Simulation summary

## Hf3Si3P8 (space group #44), neutral phosphorus self-interstitial (P_i), periodic cell with 28 atoms
r²SCAN results
mean density of states in a window of roughly ±0.4 eV centred on E_F: 0.318 states/eV per atom

## niobium tungsten tin sulfide (NbW2SnS8) (space group #187)
rev-vdW-DF2 results
mean density of states in a window of roughly ±0.4 eV centred on E_F: 0.258 states/eV per atom

## C49 TiSi2 (space group Cmcm), W substituting for Ti, 1 in 10
LDA results
mean density of states in a window of roughly ±0.4 eV centred on E_F: 0.327 states/eV per atom

## Ga13C2 (space group R-3m), neutral Ga vacancy (next to 6 Ga), 30-atom cell
MS2 results
remark: doubtful
mean density of states in a window of roughly ±0.4 eV centred on E_F: 0.340 states/eV per atom

## Ta2Nb2AsP3 (space group C2)
PBEsol results
mean density of states in a window of roughly ±0.4 eV centred on E_F: 0.217 states/eV per atom

## IrCoCuAl3 intermetallic (space group #99)
r2SCAN+rVV10 results
mean density of states in a window of roughly ±0.4 eV centred on E_F: 0.227 states/eV per atom
spin polarisation of the electronic states near the Fermi level: 2.89 %
largest atomic spin magnetic moment: 0.740 Bohr magnetons

## AuBe5-type HfNi5, neutral nickel vacancy defect (Vac_Ni) (16-fold site), periodic cell with 24 atoms
PBEsol results
remark: doubtful
mean density of states in a window of roughly ±0.4 eV centred on E_F: 1.048 states/eV per atom

## barium platinum silicide (BaPtSi3) (space group #107), neutral interstitial carbon (C_i), periodic cell with 25 atoms
PBEsol results
mean density of states in a window of roughly ±0.4 eV centred on E_F: 0.331 states/eV per atom